wurtzite AlN (P63mc), Ca on Al's site next to S on N's site, charge +1, spin 1/2, about Cs symmetry, nucleus: Al with 4 N at 1.86 to 1.90 Å, 1.9 Å from the atom with the most spin, mean of 2 alike by PBEsol on HSE06 geometries (remark: the isotropic part lacks core polarization) => ²⁷Al isotropic hyperfine coupling constant -18.5 MHz, ²⁷Al anisotropic hyperfine constant b (A∥ = a + 2b) 0.44 MHz
a-In–Ga–Zn–O with cation ratio In:Ga:Zn = 1:1:2, In atom (bonded to 6 O; 2.70 Å from the defect) at interstitial H (charge +1; as a hydroxyl; nearest metals Zn at 2.5 Å, Zn at 2.5 Å, In at 2.7 Å, In at 2.7 Å and In at 2.7 Å) by DFT (r2SCAN) (remark: such values missed their lab check, which had only other elements; a learned potential made the glass; includes a lasting rearrangement of the glass; the sign means little, as η is near 1) => ¹¹⁵In NMR quadrupolar coupling parameter C_Q 144 MHz, asymmetry parameter η of the electric field gradient tensor 0.98